DFT results

Compound & System & Method & Remark & Reaction barrier measured from the adsorbed initial state [eV] & E$_{TS}$ (relative to separated reactants) [eV] & Reverse barrier [eV] & Overall energy barrier (largest rise from any state to a later one) [eV] \\
\hline
SiO$_2$(101) (α-cristobalite, 4.9 Cl/nm²) & etch step (*O)2SiCl2 + HF(g) → (*O)SiCl2F + *OH (HF breaking the Si-O back bond; once the site has reacted with 1 HCl), 1.63 nm² cell & HSE06-D3(BJ)//r²SCAN+rVV10 with a ωB97M-V cluster correction & r2SCAN+rVV10 missed its lab check on barriers & 1.39 & 1.21 & 0.93 & 1.39 \\